Calculated properties

With RPA@r2SCAN, we obtain for monoclinic NiNb4 (C2/m, No. 12) a formation energy of 0.05 eV per atom.
Calculations on Ca2AgBiSe4 (P2/m) with SCAN yield a formation energy of -1.17 eV per atom.
With DFT-r2SCAN, we obtain for LuRh2Ni (P4/mmm) a formation energy of -0.47 eV per atom.
Calculations on orthorhombic SrRu2Ga5 (Immm, No. 71) with DFT-HSE06 yield a formation energy of -0.39 eV per atom.
With DFT (LDA), we obtain for hexagonal MgYPd (P63/mmc, No. 194) (remark: doubtful: it includes the strain energy of another functional's geometry) a formation energy of -0.59 eV per atom.
Calculations on orthorhombic Au2CdGeS4 (Amm2, No. 38) with DFT-r2SCAN yield a formation energy of -0.18 eV per atom.
Calculations on monoclinic PtMoSe3Te (Pm, No. 6) with rev-vdW-DF2 yield a formation energy of -0.14 eV per atom.
Calculations on monoclinic Pb2H2Cl4 (P21/c, No. 14) with r2SCAN+rVV10 yield a formation energy of -0.69 eV per atom.